DFT results

- palladium nickel fluoride (PdNiF6) (R-3), (11-20) surface, film thickness 12.3 Å: HSE06 VBM depth below vacuum 9.89 eV
- cesium yttrium tin chloride (CsYSnCl6) (P312), (11-20) surface, film thickness 7.2 Å: HSE12s VBM depth below vacuum 7.36 eV
- bismuth indium telluride (BiIn3Te6) (P21/m), 2D form, 1 ML: v2-sregTM VBM depth below vacuum 4.56 eV
- Y2PtTe (R-3m), (11-20) surface, 6.1 Å film: PBEsol VBM depth below vacuum 3.03 eV
- copper indium sulfide(010) (Pna21), film thickness 7.7 Å: r2SCAN VBM depth below vacuum 5.26 eV [lab value: CuInS2 (I-42d): ionisation energy = 5.05 eV]
- CdInSbSe, slab model of the (11-20) surface, ca. 9 Å thick, in the ordered crystal's own setting, outermost Sb sites occupied by P: LDA VBM depth below vacuum 5.49 eV
- Fr5AuBr4 (I4/mmm), (100) surface, 7.8 Å film: PBEsol VBM depth below vacuum 4.24 eV
- rubidium copper vanadium sulfide (Rb2CuVS4) (Fddd), (010) surface, film thickness 6.6 Å: PBEsol VBM depth below vacuum 4.26 eV
- calcium chloride(101) (P42/mnm), film thickness 10.4 Å: HSE06 VBM depth below vacuum 8.13 eV
- Al3AsGa2P4(010) (Imm2), film thickness 5.8 Å: r2SCAN VBM depth below vacuum 5.72 eV
- cesium gold selenide (CsAuSe3) (C2/c), (001) surface, film thickness 14.1 Å: r2SCAN VBM depth below vacuum 5.08 eV
- Pb2SeSnTe2(11-20) (P3m1), film thickness 4.4 Å: r2SCAN VBM depth below vacuum 4.88 eV
- LuInO3 (Pnma), (100) surface, 11.4 Å film: r2SCAN VBM depth below vacuum 6.04 eV
- Al4As3InSb2(010) (Cm), film thickness 6.3 Å: HSE12 VBM depth below vacuum 5.70 eV
- O6SbTeTl(11-20) (P312), film thickness 7.9 Å: EV93 VBM depth below vacuum 6.71 eV
- hafnium diselenide (R-3m), 2D form, 2 ML: rVV10 VBM depth below vacuum 5.66 eV
- ClCr2ISe2 (Pmm2), 2D form, 2 ML: HSE06 (remark: doubtful) VBM depth below vacuum 6.71 eV
- Sr-Ag-Bi compound SrAgBi (P4/nmm), (001) surface, film thickness 7.5 Å: HSE03 VBM depth below vacuum 2.41 eV
- scandium indium nitride (ScInN2) (Pmc21), (010) surface, film thickness 6.1 Å: r2SCAN VBM depth below vacuum 5.37 eV
- GaBNP (C2/m), sheet, 1 layer: rVV10 VBM depth below vacuum 5.50 eV
- LiMgBN2 (I-4m2), (100) surface, 15.1 Å film: HSE06 VBM depth below vacuum 5.52 eV
- BaVF6 (R-3m), (11-20) surface, 7.4 Å film: r2SCAN VBM depth below vacuum 6.46 eV
- Mg2CdZn2Te5 (I-4m2), (100) surface, 4.4 Å film: HSE06 VBM depth below vacuum 6.01 eV
- thallium cadmium antimonide (TlCdSb), slab model of the (010) surface, ~10 Å thick, outermost Tl replaced by In: HSE06 VBM depth below vacuum 4.18 eV